Crystal & Symmetry & Case & Theory & Remark & Defect formation energy [eV] \\
\hline
W2MoSe2Te4 & P3m1 & neutral W vacancy (VW) (next to 6 Te), relative to the pure elements, supercell of 36 atoms & DFT-HSE06 & doubtful: it includes the strain energy of another functional's geometry & 2.92 \\
orthorhombic MnNiGe & Pnma & neutral Ge-on-Mn antisite, 24-atom cell, from the pure elements & DFT-PBEsol & - & 2.02 \\
Ti2Si3 & P63/mmc & neutral Ti vacancy (VTi), 40-site supercell, μ_Si at the Si-rich limit & mBEEF & doubtful: it includes the strain energy of another functional's geometry & 2.33 \\
Ag2HgSnS3Te & Cm & neutral Te vacancy (VTe), relative to the pure elements, supercell of 32 atoms & DFT (LDA) & doubtful: it includes the strain energy of another functional's geometry & 1.14 \\
BaPd2Al9 & P6/mmm & neutral Al-on-Pd antisite defect (AlPd), relative to the pure elements, supercell of 24 atoms & vdW-DF3-opt1 & doubtful: it includes the strain energy of another functional's geometry & 3.31 \\
MgPtSn & F-43m & neutral Sn vacancy, 24-atom cell, from the pure elements & DFT-PBEsol & doubtful & 2.84 \\
Zr6NbC7 & R-3m & neutral Zr vacancy (VZr) (site 2 of 3), relative to the pure elements, supercell of 42 atoms & DFT-PBEsol & doubtful: the cell's symmetry or starting geometry may have kept it from a lower structure & 8.48 \\
TaNbRu4Co2 & P4/mmm & neutral Co-on-Ru antisite, 32-atom cell, from the pure elements & MACE-MPA-0 (machine-learned potential) & - & -0.04 \\
ordered AlAs0.6Sb0.4 & R3m & neutral As-on-Al antisite defect (AsAl) (site 5 of 5), relative to the pure elements, supercell of 40 atoms & DFT-HSE06 & doubtful: it includes the strain energy of another functional's geometry & 2.30 \\
In5AlSb6 & P3m1 & neutral interstitial Li atom (Li_i), relative to the pure elements, supercell of 36 atoms & r2SCAN+rVV10 & doubtful & -0.09 \\
Cs2SiH6 & Fm-3m & neutral Cs vacancy (VCs), relative to the pure elements, supercell of 36 atoms & DFT-r2SCAN & - & 4.03 \\
Ge13C & I-4m2 & neutral Ge vacancy (VGe) (site 6 of 7), 28-site supercell, μ_C at the C-rich limit & r2SCAN+SOC & doubtful: it includes the strain energy of another functional's geometry & 2.80 \\
Ga7P3As2Sb2 & P1 & neutral Sb vacancy (site 2 of 2), 28-atom cell, from the pure elements & DFT-r2SCAN & - & 2.78 \\
Y3Fe2Co6Ni & C2/m & neutral Y vacancy (16-fold site), 36-atom cell, from the pure elements & DFT-r2SCAN & - & 1.66 \\
Mo2Si3C5 & Cm & neutral interstitial H atom (H_i), relative to the pure elements, supercell of 30 atoms & DFT-HSE06 & doubtful: it includes the strain energy of another functional's geometry & 0.69 \\
MgGaSnN3 & Cc & neutral Ga vacancy (VGa), relative to the pure elements, supercell of 36 atoms & DFT (LDA) & doubtful: it includes the strain energy of another functional's geometry & 8.17 \\